RPBE at r2SCAN's lattice predicts that N on O's site next to Sr on Hf's site in monoclinic HfO2 (P21/c) (charge +3, at a 3-fold site of O, C1 symmetry) has an average N–O bond length over 2 bonds to the defect N of 1.283 Å.

r2SCAN gives N in an interstitial position (N_i) in indium gallium zinc oxide InGaZnO4 (P2/m) (Ga and Zn ordered in rows, charge +2, C1 symmetry) (remark: further local modes may be missing) an average N–O bond length over 2 bonds to the defect N of 1.357 Å and a net spin magnetic moment of 1 Bohr magnetons.

r2SCAN predicts that a pair made of Ge on the Zr site and N on the O site (Ge_Zr–N_O) in monoclinic ZrO2 (P21/c) (charge +3, at a 3-fold site of O, C1 symmetry) has an average N–O bond length over 2 bonds to the defect N of 1.423 Å and a net spin magnetic moment of 0 Bohr magnetons.